Simulation summary

orthorhombic Zn6Cu5Pd(010) slab [Cmmm], 5.7 Å thick film by DFT-PBEsol -> E_vac − EF 4.51 eV